formula & space group & case & functional & remark & result \\
\hline
RuCuAl4 & P21/m & +3% uniaxial strain along [001] & DFT-PBEsol & - & density of states within about 0.4 eV of the Fermi level 0.411 states/eV per atom; energy relative to the unstrained cell 6.529 meV/atom \\
GeNi4Si3Ti4 & Pm, no. 6 & - & DFT-PBEsol & - & density of states within about 0.4 eV of the Fermi level 0.536 states/eV per atom \\
hafnium niobium titanium oxide HfNbTi2O8 & Cm, no. 8 & (100) biaxial strain, ε = +1.6% & DFT-PBEsol & doubtful & density of states within about 0.4 eV of the Fermi level 0.278 states/eV per atom \\
C14 Cr2Ta & - & P = 10 GPa & DFT-PBEsol & - & density of states within about 0.4 eV of the Fermi level 0.929 states/eV per atom \\